DFT results

Within PET-OMat-S (machine-learned potential), the Sr-Au compound Sr4Au [P2/m, monoclinic] is found to have a highest phonon frequency at q = 0 for the cell used in the calculation of 112.0 1/cm.
Within DFT-LDA, HgPbSe2 [P-4m2] is found to have a highest phonon frequency at q = 0 for the cell used in the calculation of 167.4 1/cm and an energy of mixing ΔE_mix (reference states: HgSe and PbSe, both in space group F-43m) of 38.78 meV atom⁻¹.
Within PET-OMat-S (machine-learned potential), BaMg2Se3 (barium magnesium selenide) [Immm, orthorhombic] is found to have a highest phonon frequency at q = 0 for the cell used in the calculation of 276.4 1/cm.
zinc silicon diphosphide [Cm, monoclinic] was studied in PET-OMAD-S+D3(BJ) (machine-learned potential), where its highest phonon frequency at q = 0 for the cell used in the calculation equals 517.3 1/cm.